| Compound | Symmetry | Case | Theory | E_ad (intact H2, r2SCAN) [eV] |
|---|---|---|---|---|
| HfTaO3N | P21/c | (21-1) surface | r2SCAN | -0.15 |
| (1 0 -1)-oriented LaN2 surface | C2/c, monoclinic | - | r2SCAN | -0.14 |
| (1 0 0)-oriented double perovskite strontium aluminum tantalate surface | Fm-3m, cubic | - | r2SCAN | -0.14 |
| (1 0 0)-oriented Ni2Cu2Zn3Sn surface | P-4m2, tetragonal | - | r2SCAN | -0.33 |
| (1 1 0)-oriented Sc4S4Br surface | I4/m, tetragonal | - | r2SCAN | -0.24 |
| (1 2 2)-oriented Ca2Zr3O8 surface | P-1, triclinic | - | r2SCAN | -0.15 |
| Sc9Bi5O5 | C2/m | (001) surface | r2SCAN | -0.15 |
| (1 0 0)-oriented WRh4Zn3 surface | P4/mmm, tetragonal | - | r2SCAN | -0.64 |
| (1 0 0)-oriented half-Heusler YPdSb surface | - | - | r2SCAN | -0.27 |
| (1 0 0)-oriented La2NdAlBr3 surface | P4/mmm, tetragonal | - | r2SCAN | -0.22 |
| (01-15)-oriented Ni3Ga3Al surface | R3m, rhombohedral | - | r2SCAN | -0.25 |